DFT results

α-cristobalite SiO2(101) surface with 4.9 single silanol groups per nm², band of the bend of OH bonded to Si (mixed with the Si-O stretch of OH bonded to Si; motion of the slab's own bonds; 5 modes per cell) at the reacting site after the step Zr-O-H* + HfCl4 → Zr-O-HfCl3* + HCl (earlier: ZrCl4 binds at O-H and loses Cl as HCl, then H2O replaces the grafted group's Cl with OH, releasing HCl (three times)), simulation cell of 1.6 nm²; rev-vdW-DF2 (remark: such values missed their lab check in r2SCAN+rVV10; the product may have lower forms); intensity-weighted average harmonic wavenumber 887 1/cm